Ga5AlP4As2 (space group P3m1), -0.8% uniaxial strain along [11-20] / DFT (PBEsol) / direction-averaged hole mass m_h (harmonic mean): 0.188 m₀ / strain energy per atom: 0.507 meV per atom / applied uniaxial stress (σ > 0 for tension): -0.929 GPa
hafnium tin oxide (HfSn₃O₈) (space group #12) / DFT (PBE) / direction-averaged hole mass m_h (harmonic mean): 1.647 m₀
gallium aluminum phosphide (Ga₂AlP₃) (space group #44) / rSCAN / direction-averaged hole mass m_h (harmonic mean): 0.272 m₀
sarcopside-type Ni₃P₂O₈, +3% uniaxial strain along [010], other dimensions held / DFT (PBEsol) (remark: doubtful) / direction-averaged hole mass m_h (harmonic mean): 1.879 m₀
MoSSe (space group #8) / GFN1-xTB (tight binding) (remark: doubtful) / direction-averaged hole mass m_h (harmonic mean): 2.225 m₀
lutetium aluminum oxide (LuAl₃O₆) (space group #146), +0.75% biaxial strain in the (11-20) plane / PBE+D3 (remark: doubtful) / direction-averaged hole mass m_h (harmonic mean): 2.343 m₀
Na4Cl3Br (space group I4/mmm) / DFT (PBE) / direction-averaged hole mass m_h (harmonic mean): 1.784 m₀ / Voigt–Reuss–Hill shear modulus: 13.60 GPa / Young's modulus (Voigt–Reuss–Hill average): 34.09 GPa / c11: 45.95 GPa / c12: 11.37 GPa
ScBN₂ (space group #156) / DFT (PBEsol) / direction-averaged hole mass m_h (harmonic mean): 0.983 m₀
copper vanadium oxide (CuV₂O₆) (space group #12) / DFT (PBE) (remark: doubtful) / direction-averaged hole mass m_h (harmonic mean): 2.404 m₀
KO₃Br (space group #160), -3% biaxial strain in the (0001) plane, other dimensions held / PBE+D3 / direction-averaged hole mass m_h (harmonic mean): 1.245 m₀ / strain energy per atom: 7.452 meV per atom / mean in-plane stress σ_∥ (positive = tensile): -2.231 GPa
indium scandium oxide (InScO₃) (space group #160) / DFT (PBEsol) / direction-averaged hole mass m_h (harmonic mean): 0.689 m₀
half-Heusler TaFeSb (space group F-43m), -3% uniaxial strain along [110] / LDA+SOC / direction-averaged hole mass m_h (harmonic mean): 1.006 m₀
calcium titanium oxide (CaTiO₃) (space group #99) / DFT-LDA (remark: doubtful) / direction-averaged hole mass m_h (harmonic mean): 1.484 m₀
strontium oxide (SrO) (space group #129) / PBEsol+D3(BJ) (remark: doubtful) / direction-averaged hole mass m_h (harmonic mean): 1.414 m₀
high tridymite (SiO₂), +2.4% uniaxial strain along [11-20], other dimensions held / LAK (remark: doubtful) / direction-averaged hole mass m_h (harmonic mean): 1.519 m₀
ZnSiO₃ (space group #8) / DFT (PBEsol) (remark: doubtful) / direction-averaged hole mass m_h (harmonic mean): 1.440 m₀
lead bismuth tantalum oxide (Pb₂BiTaO₆) (space group #148), -2% uniaxial strain along [11-20] / DFT (PBE) (remark: doubtful) / direction-averaged hole mass m_h (harmonic mean): 0.488 m₀
gadolinium gallium oxide (GdGa₃O₆) (space group #146) / r2SCAN meta-GGA (remark: doubtful) / direction-averaged hole mass m_h (harmonic mean): 3.013 m₀
In₃Al₂GaSe₄Te₂, 2D sheet, +3% uniaxial strain along a shortest lattice vector / DFT (PBEsol) (remark: doubtful) / direction-averaged hole mass m_h (harmonic mean): 3.598 m₀
lanthanum scandium aluminum nitride (La₂ScAlN₄) (space group #160) / WC (remark: doubtful: the gap is so narrow that the bands may be inverted) / direction-averaged hole mass m_h (harmonic mean): 0.756 m₀
GeBi₃SbTe₇ (space group #156) / DFT-LDA / direction-averaged hole mass m_h (harmonic mean): 0.142 m₀
scandium indium aluminum nitride (Sc₃In₂AlN₆) (space group #12), +3% biaxial strain in the (001) plane / GLLB-SC / direction-averaged hole mass m_h (harmonic mean): 0.719 m₀
beta-Sn₃N₄ (space group #176) / DFT-LDA / direction-averaged hole mass m_h (harmonic mean): 3.504 m₀
ordered AlAs₀.₅Sb₀.₅ (space group #160), -1.6% biaxial strain in the (0001) plane / DFT (PBE) / direction-averaged hole mass m_h (harmonic mean): 0.193 m₀ / strain energy per atom: 5.548 meV per atom / mean in-plane stress σ_∥ (positive = tensile): -2.092 GPa
NaInCl4 (space group R-3m), at 4.5 GPa / DFT (PBEsol) (remark: doubtful) / direction-averaged hole mass m_h (harmonic mean): 1.861 m₀
Al₂B₂N₃As (space group #25), at 8 GPa / rev-vdW-DF2 (remark: doubtful: the gap is so narrow that the bands may be inverted) / direction-averaged hole mass m_h (harmonic mean): 0.182 m₀
lithium tantalum niobium oxide (Li₂TaNbO₆) (space group #15) / vdW-DF / direction-averaged hole mass m_h (harmonic mean): 1.676 m₀
LiAgP₂S₆ (space group #5), -0.5% biaxial strain in the (010) plane / DFT (PBE) (remark: doubtful) / direction-averaged hole mass m_h (harmonic mean): 1.007 m₀
Cs2Zn2Cl3Br3 (space group P-6m2), +2.4% biaxial strain in the (10-10) plane / DFT (PBE) / direction-averaged hole mass m_h (harmonic mean): 1.051 m₀ / strain energy per atom: 3.165 meV per atom / mean in-plane stress σ_∥ (positive = tensile): 0.724 GPa
Te₂V₂O₉ (space group #43), +2% biaxial strain in the (001) plane, other dimensions held / DFT (PBE) (remark: doubtful) / direction-averaged hole mass m_h (harmonic mean): 3.059 m₀
RbLaAu4O8 (space group I-4), -3.6% biaxial strain in the (001) plane / DFT (PBEsol) (remark: doubtful) / direction-averaged hole mass m_h (harmonic mean): 2.348 m₀
Pb₃Sn₂Se₂Te₃ (space group #107), +3% uniaxial strain along [110], other dimensions held / DFT (PBEsol) / direction-averaged hole mass m_h (harmonic mean): 0.179 m₀